Computed values

When a surface O atom (bonded to 2 Ti, and to Al of the adsorbate; level with the adsorbate-free surface's top heavy atom) beside intact adsorbed AlMe2(OiPr) on pristine anatase TiO<sub>2</sub>(101) (at a coverage of 0.86/nm²) is calculated with HSE06 ΔSCF on r²SCAN+rVV10 geometries (remark: its lab check passed, but had no case like this), the BE(O 1s) relative to E<sub>vac</sub> of the surface prior to adsorption (single-line experimental calibration) is 536.09 eV and the binding energy offset of the oxygen 1s photoemission peak from the substrate's own peak is 0.44 eV.